DFT results

P63/mmc Be(0001) on P6/mmm BaAg5(10-10) was studied in r2SCAN+rVV10, where its W_sep equals 1.92 J m⁻², its shortest distance across the interface equals 2.26 angstrom and its Φ(Be) − Φ(BaAg5) equals 1.27 eV. Within r2SCAN with HSE06 band edges, Lu3Si5 on an AlSb(110) substrate (remark: this method failed a lab check: a barrier's change between two contacts on one III–V crystal; this method failed a lab check: a barrier's change between two nitrides or other such compounds on Si or Ge) is found to have an n-SBH of 0.80 eV and a p-SBH of 0.77 eV.